We ran LAK on r2SCAN geometries on a Zn atom (bonded to 4 O and 1 H; to 4 O without the defect; 1.79 Å from the defect) at an O vacancy holding one H (charge +1; as H on metal; the missing O was bonded to 1 Ga and 2 Zn; nearest metals Ga at 1.7 Å, Zn at 1.8 Å, Zn at 2.4 Å, Zn at 3.3 Å and Zn at 3.4 Å) in amorphous InGaZnO<sub>4</sub> with a low mass density of 5.53 g cm⁻³ (remark: such values missed their lab check; a learned potential made the glass) and found that its electric quadrupole interaction constant C_Q(⁶⁷Zn) is -11.0 MHz.
When gaseous CI3 (name: triiodomethyl radical) is calculated with ωB97M-V//ωB97X-D3(BJ), the carbon 2p content of the orbital vacated by vertical electron removal is 50 %, the iodine 5p content of the orbital vacated by vertical electron removal is 47 % and the rms radius of the hole orbital for vertical ionization is 2.0 Å.